Simulation summary

[r²SCAN] GaN, complex formed by B on the Ga site and an interstitial Be atom, charge 0, atom: Be with 2 N at 1.64 to 1.66 Å, 1 B at 2.00 Å and 1 Ga at 2.09 Å, part of the defect: ground-state Bader charge of Be = 1.60 e